Computed values

HSE run on an O vacancy with added 2 F near the interface of amorphous HfO2 on amorphous SiO2, 0.8 Å into the amorphous SiO2 from interface 1 (remark: one site in one model; not checked against measurements) finished: binding energy (positive if bound) relative to 2 separate atoms of interstitial F 4.8 Å into the amorphous SiO2, Fermi level at mid-gap of amorphous HfO2 = 4.51 eV, EB (bound if positive) relative to 2 separate interstitial F atoms at 4.8 Å in a-SiO2, for EF = E_CBM(a-HfO2) = -1.04 eV